compound, space group, case, method, remark, result
hexagonal FeB₂, P6₃/mmc, -, PBEsol+SOC, -, density of states within about 0.2 eV of the Fermi energy 0.454 states/eV per atom
Ca₂MgIn₆, -, "film, in (101̄0) orientation,, ~11 Å thick, indexed on the ordered crystal's axes, outermost In replaced by Ga", OFR2, -, density of states within about 0.2 eV of the Fermi energy 0.389 states/eV per atom
orthorhombic Sr₃Cu₂Ge₃, Cmcm, "(001) surface plane, 7.9 Å thick", HSE12s, -, density of states within about 0.2 eV of the Fermi energy 0.765 states/eV per atom
rhombohedral Ti₆GaC, R3̄, "(112̄0) surface plane, 7.7 Å thick", PBEsol, -, density of states within about 0.2 eV of the Fermi energy 1.312 states/eV per atom
Ga2PAs, -, "(0001) film, about 13 Å thick, with In for the outermost Ga", PBEsol, -, density of states within about 0.2 eV of the Fermi energy 0.709 states/eV per atom
tetragonal MnFe₂Ni, I4/mmm, "(100) surface plane, 6.9 Å thick", PBEsol, doubtful, density of states within about 0.2 eV of the Fermi energy 1.138 states/eV per atom; spin polarization P close to the Fermi level -30.62 %; highest spin magnetic moment among all atomic sites 3.193 Bohr magnetons
tetragonal Sc₄Zn, I4/mmm, "(101) surface plane, 12.7 Å thick", HSE12, -, density of states within about 0.2 eV of the Fermi energy 0.680 states/eV per atom
tetragonal ordered Hf₀.₅Zr₀.₅Ga, I4̄m2, -, optB88-vdW, -, density of states within about 0.2 eV of the Fermi energy 0.528 states/eV per atom